DFT results

gallium(III) nitride, Cd-Fe pair (Cd(Ga)–Fe(Ga)), charge 0, spin 2, about C1 symmetry, nucleus: Ga with 4 N at 1.93 to 1.95 Å, 3.23 Å from the atom with the most spin by DD-PBE0 on HSE06 geometries (remark: the isotropic part lacks core polarization) => isotropic ⁶⁹Ga hyperfine coupling a 20.9 MHz, axial ⁶⁹Ga hyperfine coupling b (A∥ = a + 2b) 1.94 MHz
β-Ga2O3 (C2/m), Li on Ga's site, charge 0, spin 1, on the Ga site with 4 O at a mean 1.84 Å, about C1 symmetry, nucleus: Ga with 6 O at 1.92 to 2.08 Å, 4.41 Å from the atom with the most spin by DD-PBE0 on HSE06 geometries (remark: the isotropic part lacks core polarization) => isotropic ⁶⁹Ga hyperfine coupling a -27.7 MHz, axial ⁶⁹Ga hyperfine coupling b (A∥ = a + 2b) 0.26 MHz
gallium(III) phosphide, Cd-vacancy pair (Cd(Ga)–V(P)), charge +1, spin 1/2, about Cs symmetry, nucleus: Ga with 4 P at 2.36 to 2.39 Å, 3.7 Å from the atom with the most spin, mean of 2 alike by r²SCAN on HSE06 geometries (remark: this charge is never the stable one; the isotropic part lacks core polarization; in a test radical the isotropic part was over 25% off the all-electron value) => isotropic ⁶⁹Ga hyperfine coupling a 23.1 MHz, axial ⁶⁹Ga hyperfine coupling b (A∥ = a + 2b) 1.90 MHz
zinc-blende GaAs (F-43m), Ga on As's site next to a vacancy of As, charge +2, spin 1/2, about Cs symmetry, nucleus: Ga with 3 As at 2.43 to 2.47 Å and 1 Ga at 2.46 Å, 2.46 Å from the atom with the most spin, mean of 2 alike by PBEsol on HSE06 geometries (remark: probably depends on the cell's size; the isotropic part lacks core polarization) => isotropic ⁶⁹Ga hyperfine coupling a 219 MHz, axial ⁶⁹Ga hyperfine coupling b (A∥ = a + 2b) 30.4 MHz